According to r2SCAN+rVV10, O3 adsorbate on β-phase Si3N4(0001) with 6.0 Cl and 6.0 NH per nm² (coverage 0.67 per nm², reacted: O3Cl (with Cl from the surface, on Si)) (remark: not checked against measurements; other products may be lower) has an E_ads for reactive adsorption from the gas phase (negative if exothermic) of -0.55 eV.